{"formula": "beta-Ga2O3", "sg": "C2/m, #12", "case": "Si_Ga-O_i associate, charge 0, spin 1/2, on the Ga site with 4 O at a mean 1.84 Å, about C1 symmetry, nucleus: Ga with 6 O at 1.93 to 2.12 Å, 2.6 Å from the atom with the most spin", "xc": "HSE06 hybrid DFT", "remark": "this charge is never the stable one; the isotropic part lacks core polarization", "isotropic hf interaction constant a of ⁶⁹Ga [MHz]": -21.3, "axial hyperfine coupling constant b of ⁶⁹Ga (with A∥ = a + 2b) [MHz]": -0.50}
{"formula": "wurtzite GaN", "case": "O_N-F_i associate, charge +1, spin 1/2, about C1 symmetry, nucleus: Ga with 4 N at 1.94 Å, 1.94 Å from the atom with the most spin", "xc": "HSE06 hybrid DFT", "remark": "this charge is never the stable one; the isotropic part lacks core polarization", "isotropic hf interaction constant a of ⁶⁹Ga [MHz]": -82.1, "axial hyperfine coupling constant b of ⁶⁹Ga (with A∥ = a + 2b) [MHz]": -1.96}
{"formula": "InGaZnO4 (indium gallium zinc oxide)", "sg": "P2/m, #10", "case": "Sn_Ga-Va_Zn associate, Ga and Zn ordered in rows, charge 0, spin 1/2, about C1 symmetry, nucleus: Ga with 5 O at 1.86 to 2.18 Å, 4.46 Å from the atom with the most spin", "xc": "DD-PBE0 on HSE06 geometries", "remark": "this charge is never the stable one; the isotropic part lacks core polarization", "isotropic hf interaction constant a of ⁶⁹Ga [MHz]": -5.91, "axial hyperfine coupling constant b of ⁶⁹Ga (with A∥ = a + 2b) [MHz]": 0.38}